Computed values

palladium cobaltate delafossite by r²SCAN+D3 → isotropic modulus of rigidity 97.4 GPa, E (polycrystalline average) 257 GPa, aggregate Poisson's ratio 0.318, elastic stiffness c11 359 GPa, elastic stiffness c12 136 GPa, elastic stiffness c13 144 GPa
Ca2N [R-3m] by HSEsol → isotropic modulus of rigidity 16.3 GPa, E (polycrystalline average) 42.7 GPa, aggregate Poisson's ratio 0.311, elastic stiffness c11 112 GPa, elastic stiffness c12 30.4 GPa, elastic stiffness c13 5.1 GPa